Calculated properties

Within r²SCAN, MnFe$_2$Co$_4$Pt$_2$ [P3m1, trigonal] (biaxial ε$_∥$ = -1%, (0001) plane) is found to have a density of states within about 0.2 eV of the Fermi energy of 0.730 states/eV per atom, a spin polarisation of the electronic states near the Fermi level of -56.52 % and a largest single-site spin moment (m$_{max}$) of 3.250 Bohr magnetons.
Ti$_3$Nb$_3$C$_4$ [P3m1, trigonal] was studied in r²SCAN, where its density of states within about 0.2 eV of the Fermi energy equals 0.592 states/eV per atom.
ScTa$_2$Ga$_4$ [I4/mmm, tetragonal] (biaxial ε$_∥$ = +1.5%, (001) plane) was studied in r²SCAN, where its density of states within about 0.2 eV of the Fermi energy equals 0.365 states/eV per atom, its total energy per atom referenced to zero strain equals 6.882 meV/atom and its avg. in-plane stress (+ = tension) equals 4.174 GPa.
Within LDA (VWN), HgAg$_5$Zn$_2$ [I4/mmm, tetragonal] (remark: doubtful: the k-mesh, or the interpolation on it, may be too coarse) is found to have a density of states within about 0.2 eV of the Fermi energy of 0.292 states/eV per atom.
Within r²SCAN, V$_3$Ir$_3$Ge$_2$Si [P$\bar{6}$2m, hexagonal] (keeping the Nb$_3$Ir$_3$Ge$_2$Si lattice) is found to have a density of states within about 0.2 eV of the Fermi energy of 0.345 states/eV per atom, a spin polarisation of the electronic states near the Fermi level of 5.67 % and a largest single-site spin moment (m$_{max}$) of 1.888 Bohr magnetons.
Nb$_5$Se$_2$ [I4/mmm, tetragonal] was studied in rev-vdW-DF2 (remark: doubtful), where its density of states within about 0.2 eV of the Fermi energy equals 0.766 states/eV per atom.
Within HSEsol, Zr$_3$AlN [Cmcm, orthorhombic] (biaxial ε$_∥$ = +0.8%, (010) plane) is found to have a density of states within about 0.2 eV of the Fermi energy of 0.397 states/eV per atom.
In2AlP2As [I4/mmm] was studied in optB88-vdW, where its density of states within about 0.2 eV of the Fermi energy equals 0.482 states/eV per atom.
orthorhombic SrCuO$_2$ was studied in SG4, where its density of states within about 0.2 eV of the Fermi energy equals 0.173 states/eV per atom.
Within AM05, Nb$_2$Ag [I4/mmm, tetragonal] is found to have a density of states within about 0.2 eV of the Fermi energy of 0.711 states/eV per atom and a mean magnitude of the group velocity on the Fermi surface of 5.178 10⁵ m/s.
Within PBEsol, CoNiIr [P3m1, trigonal] is found to have a density of states within about 0.2 eV of the Fermi energy of 1.448 states/eV per atom, a mean magnitude of the group velocity on the Fermi surface of 2.825 10⁵ m/s, a spin polarisation of the electronic states near the Fermi level of -25.25 % and a largest single-site spin moment (m$_{max}$) of 1.680 Bohr magnetons.
Within WC, Sc$_3$VRu$_4$ [R$\bar{3}$m, rhombohedral] is found to have a density of states within about 0.2 eV of the Fermi energy of 0.588 states/eV per atom.
Ti3V2Mn3 [Immm] was studied in PBEsol, where its density of states within about 0.2 eV of the Fermi energy equals 0.965 states/eV per atom.
Within SG4, Zr$_6$AgAu [Pm$\bar{3}$, cubic] is found to have a density of states within about 0.2 eV of the Fermi energy of 1.153 states/eV per atom.
Within r²SCAN, YSc4Ni5 [P4/mmm] (on the lattice of YSc4Ir5) (remark: doubtful) is found to have a density of states within about 0.2 eV of the Fermi energy of 0.709 states/eV per atom.
Within r²SCAN, NiCo$_4$Pd [P3m1, trigonal] is found to have a density of states within about 0.2 eV of the Fermi energy of 0.687 states/eV per atom, a spin polarisation of the electronic states near the Fermi level of -61.81 % and a largest single-site spin moment (m$_{max}$) of 2.049 Bohr magnetons.
Mn$_2$AgSnSe$_4$ [I$\bar{4}$2m, tetragonal] was studied in r²SCAN (remark: doubtful), where its density of states within about 0.2 eV of the Fermi energy equals 0.550 states/eV per atom.
Within HSE06, Ba2NiPtSe6 [P-3m1] is found to have a density of states within about 0.2 eV of the Fermi energy of 0.135 states/eV per atom.
TiZrTaSe$_6$ [P3m1, trigonal] was studied in r2SCAN+rVV10, where its density of states within about 0.2 eV of the Fermi energy equals 0.364 states/eV per atom, its isotropic shear modulus μ (Hill approximation) equals 26.48 GPa, its modulus of elasticity (Hill average) equals 64.41 GPa, its elastic stiffness c11 equals 123.9 GPa, its elastic stiffness c12 equals 27.89 GPa and its elastic stiffness c13 equals 10.82 GPa.
Within vdW-DF-cx, TiNbN [P4/nmm, tetragonal] (keeping the ZrNbN lattice) is found to have a density of states within about 0.2 eV of the Fermi energy of 0.559 states/eV per atom.
Ti2TaC [P63/mmc] was studied in r2SCAN+SOC, where its density of states within about 0.2 eV of the Fermi energy equals 0.899 states/eV per atom.
Within BLYP, Mn2Mo [C2/m] (remark: doubtful) is found to have a density of states within about 0.2 eV of the Fermi energy of 1.377 states/eV per atom, a spin polarisation of the electronic states near the Fermi level of 8.69 % and a largest single-site spin moment (m$_{max}$) of 2.287 Bohr magnetons.
Ca$_2$CdAuZn$_4$ [Pm, monoclinic] was studied in r²SCAN, where its density of states within about 0.2 eV of the Fermi energy equals 0.484 states/eV per atom.
Within LDA, Sc$_2$SbSe [R$\bar{3}$m, rhombohedral] is found to have a density of states within about 0.2 eV of the Fermi energy of 0.503 states/eV per atom and a mean magnitude of the group velocity on the Fermi surface of 4.795 10⁵ m/s.